First-principles data

Formula & Symmetry & System & Functional & Result \\
\hline
hexagonal WC & P-6m2 & - & LDA (VWN) & electronic density of states near the Fermi level (within about 0.2 eV) 0.152 states/eV per atom; average electron speed at the Fermi level 5.350 10⁵ m/s \\
Hg3SeTe2 & I-4m2 & -2.25% uniaxial strain along [100], other dimensions held & DFT (PBEsol) & min. optical phonon freq. at Γ (imag. as negative) 14.89 cm-1 \\
Pt & P63/mmc & - & HSE06 hybrid DFT & electronic density of states near the Fermi level (within about 0.2 eV) 1.151 states/eV per atom; average electron speed at the Fermi level 4.947 10⁵ m/s \\
CuRu$_{2}$Hf$_{3}$ & P4/mmm & - & r²SCAN+rVV10 & electronic density of states near the Fermi level (within about 0.2 eV) 0.486 states/eV per atom \\